First-principles data

| formula | symmetry | system | theory | remark | defect formation energy [eV] |
|---|---|---|---|---|---|
| trigonal Ni2AuInBi | P3m1, no. 156 | neutral Ni monovacancy (next to 3 Au, 2 Bi, 3 In and 3 Ni), 30-atom simulation cell, with respect to the elemental phases | MACE-MPA-0 (machine-learned potential) | - | -0.2 |
| tetragonal TiWPd2Si4 | P4/mmm, no. 123 | neutral Ti-on-Pd antisite (next to 2 Pd, 8 Si and 4 W), 32-atom simulation cell, with respect to the elemental phases | PBEsol | - | 0.8 |
| tetragonal KLiTe | P4/nmm, no. 129 | neutral Te interstitial, biaxially strained by +1.5% in the (001) plane, supercell of 24 atoms, pure-element chemical potentials | rSCAN | doubtful: it includes the strain energy of another functional's geometry | 1.8 |
| Zr2CS MAX phase | - | neutral S monovacancy, 32-atom simulation cell, with respect to the elemental phases | rev-vdW-DF2 | doubtful: it includes the strain energy of another functional's geometry | 4.6 |
| hexagonal Ba2Li2CS | P-6m2, no. 187 | neutral C monovacancy, 24-atom simulation cell, with respect to the elemental phases | PBEsol | - | -0.3 |
| trigonal TiCoNiSi6 | P3m1, no. 156 | neutral Ni-on-Co antisite, 36-atom simulation cell, with respect to the elemental phases | PBEsol | - | 0.3 |
| trigonal Al4TeSe2S | P3m1, no. 156 | neutral Se monovacancy (site 1 of 2), 32-atom simulation cell, with respect to the elemental phases | r²SCAN+D3(BJ) | doubtful: it includes the strain energy of another functional's geometry | 3.9 |
| monoclinic LiPSe2 | Cc, no. 9 | neutral P monovacancy, biaxial ε_∥ = +2.4%, (100) plane in the ordered lattice's basis, cell size 32 atoms, μ_i at pure-element values | PBE | - | 1.0 |